1. Mo2NiRuSi2 (space group Ima2): MACE-MPA-0 (machine-learned potential) shear modulus (Hill average) 59.23 GPa, Young's modulus (Hill average) 162.0 GPa, highest zone-centre vibration of the computed cell 318.4 cm⁻¹, energy relative to the R3m order -8.088 meV/atom, Poisson's ratio (Hill average) 0.368, longitudinal speed of sound in a polycrystal 6.252 km/s
2. Al2W (space group I4/mmm): MACE-MPA-0 (machine-learned potential) volume 15.0 Å³/atom
3. AgLa2LiO2Te2 (space group P-4m2): MACE-MPA-0 (machine-learned potential) elastic constant C44 23.59 GPa, Poisson's ratio (Hill average) 0.299, longitudinal speed of sound in a polycrystal 3.811 km/s, transverse speed of sound in a polycrystal 2.039 km/s, elastic Debye temperature 241.9 K
4. CdMgO4Zn2 (space group Pm), +2% biaxial strain in (010), no Poisson relaxation: DFT (PBEsol) (remark: doubtful: the k-mesh, or the interpolation on it, may be too coarse) mean electronic relative permittivity 5.362
5. S4SnTe (space group P-1), (100)-plane biaxial strain: +0.5%: r2SCAN+D3(BJ) lattice constant a 8.214 Å, lattice constant b 8.305 Å, lattice constant c 9.825 Å, density 4.296 g/cm³, mean distance to the nearest neighbour 2.559 Å, shortest distance from Te to its first shell of neighbours 2.557 Å
6. Cd2SnGeSb4 (space group Ama2): DFT (PBEsol) density of states within about 0.4 eV of the Fermi level 0.255 states/eV per atom
7. AlGaLi4Pd2 (space group P-6m2): DFT (r2SCAN) volume 15.8 Å³/atom
8. NbMoCu3Al3 (space group Pmm2), +2.4% uniaxial strain along [001]: hybrid DFT (HSE06) computed band gap 0.00 eV